Calculated properties

When the initial uptake of (1-ethyl-1,4-cyclohexadiene)(ethylbenzene)ruthenium after the inhibitor (dimethylamino)trimethylsilane (100 Pa; a layer with a one-molecule gap in each cell wherever it stays, which leaves SiOCH with none) on bare Ru(0001) versus methylated amorphous SiO2 (a model of SiOCH), with 2.8 Si-CH3 and 1.4 OH per nm² (precursor at 10 Pa) is calculated with transition-state theory on optB88-vdW//r2SCAN+rVV10 (no better than guessing on published processes) (remark: r2SCAN+rVV10 missed its lab check on sticking probabilities; first steps on ideal surfaces, not a film's selectivity; one patch of a glass that a learned potential made; the limits are for a further step that takes 1 s or no time; the slab may have a lower form; this approach missed its lab check on selectivity; uptake on Ru(0001) may be too high; uptake on SiOCH may be too low), the lower bound on the uptake rate on Ru(0001) relative to that on SiOCH at 150 °C, as log10 is 8.7, the lower bound on the uptake rate on Ru(0001) relative to that on SiOCH at 250 °C, as log10 is 7.1, the lower bound on the uptake rate on Ru(0001) relative to that on SiOCH at 350 °C, as log10 is 4.0, the upper limit of the common logarithm of the uptake rate on Ru(0001) divided by that on SiOCH, 150 °C is 10.7, the upper limit of the common logarithm of the uptake rate on Ru(0001) divided by that on SiOCH, 250 °C is 12.4 and the upper limit of the common logarithm of the uptake rate on Ru(0001) divided by that on SiOCH, 350 °C is 12.8.
When the reaction Ni(CH3N(CH3)CHCH(CH3)O)(dmap)* → Ni(dmap)* + CH3N(CH3)CHCH(CH3)O* on Ni/Si-terminated NiSi(111) (dmap: 1-dimethylamino-2-propoxide) is calculated with optB88-vdW//rev-vdW-DF2 (remark: the same calculation in rev-vdW-DF2 missed its lab check; the saddle has no imaginary mode on a rigid slab; the barrier may be too low, as DFT didn't follow the whole path), the activation energy (Ea) relative to the adsorbed reactant state is 0.22 eV.
We ran transition-state theory on rev-vdW-DF2 with r2SCAN+rVV10's prefactor on a lone Ni atom adsorbed on Cl-covered Si(100)-2×1 (two Cl per dimer, one on each Si atom) (remark: the same calculation in r2SCAN+rVV10 missed its lab check on barriers; it lies within the top layers, so is no ordinary adatom) and found that its Γ_hop per path in the easiest direction at 25 °C is 2.1e-06 s⁻¹, its Γ_hop per path in the easiest direction at 100 °C is 0.012 s⁻¹, its Γ_hop per path in the easiest direction at 250 °C is 230 s⁻¹ and its Γ_hop per path in the easiest direction at 400 °C is 53000 s⁻¹.
When the 24 Zn atoms in low-density amorphous structure of InGaZnO4 at 5.24 grams per cubic centimetre (quenched, defect-free, sample ID 7) is calculated with r2SCAN (remark: such values missed their lab check; a learned potential made the glass), the mean absolute C_Q(⁶⁷Zn) (all sites) is 23.2 MHz and the mean absolute value of C_Q (e²qQ/h) for ⁶⁷Zn in the 23 ZnO4 polyhedra is 23.8 MHz.
When a bilayer of WSSe (Se-W-S from the bottom) on WSSe (S-W-Se from the bottom) in AbA BcB stacking (sites lettered from the bottom, anions in capitals, doped by two symmetric gates, carriers at 300 K, atoms held fixed, steps are vacuum above minus below, each extrapolated to the plane midway between the outermost atoms) is calculated with LDA (remark: the same calculation in r2SCAN+rVV10 missed its lab check), the ΔV at ne = 3×10¹³ cm⁻² is -22.6 mV.
When S-adsorbed freestanding monolayer MoS2 (0.72 adsorbates per nm²) is calculated with RPBE-D3//r2SCAN+rVV10 (remark: not checked against measurements), the electronic adsorption energy ΔE_ads, exothermic negative is -2.02 eV.
When SiI3 adsorbed on Si-terminated IrSi(011) (axes b < a < c) is calculated with r2SCAN+rVV10//rev-vdW-DF2 (remark: the same calculation in rev-vdW-DF2 missed its lab check; some starts fell apart, so it may be short-lived), the formation energy relative to HI(g), SiH4(g) and H2(g) is -4.35 eV.
We ran RPBE on N at the Σ3 (112)[1-10] symmetric tilt grain boundary in fcc Ir (one solute atom per 0.72 nm²) (remark: only its sign in r2SCAN was checked against measurements) and found that its solute-induced change in the work of separation per solute atom in the Rice-Wang model, lowest-energy site on either fracture surface (negative = embrittling) is -2.88 eV.